Simulation summary

| compound | symmetry | system | method | remark | result |
|---|---|---|---|---|---|
| HfCuZn | P-62m, #189 | - | SevenNet-0 (machine-learned potential) | - | elastic constant C44 32.98 GPa; Poisson's ratio (Hill average) 0.441; longitudinal speed of sound in a polycrystal 3.900 km/s; transverse speed of sound in a polycrystal 1.271 km/s; elastic Debye temperature 170.8 K |
| RhZn$_{2}$Ga | P2$_{1}$/m, #11 | -0.5% biaxial strain in the (001) plane | PET-MAD-S 1.6 (machine-learned potential) | - | energy relative to the unstrained cell 0.492 meV/atom; mean in-plane stress, positive in tension -1.134 GPa |
| Ba$_{2}$RhAu | R3m, #160 | - | r2SCAN meta-GGA | - | formation energy -0.45 eV/atom |
| Au$_{2}$CuZrTe$_{4}$ | I-42m, #121 | - | GGA-PBEsol | - | density of states within about 0.2 eV of the Fermi level 0.798 states/eV per atom |
| Au3NbS3Se | R3m | - | r2SCAN meta-GGA | - | hole mass (harmonic mean over directions) 0.585 m_e |
| Sc$_{4}$N$_{2}$Te$_{3}$ | Pnma, #62 | -3% uniaxial strain along [100] | r2SCAN meta-GGA | - | volume 22.4 Å³/atom |
| L12 Pt3Sn | Pm-3m | +5.4% shear strain between [110] and [001] | PET-MAD-S 1.6 (machine-learned potential) | - | energy relative to the unstrained cell 10.07 meV/atom; shear stress 3.722 GPa |
| NbMn$_{2}$Te$_{6}$ | C2/m, #12 | - | rVV10 | without LO-TO splitting | highest zone-center phonon frequency 243 cm-1 |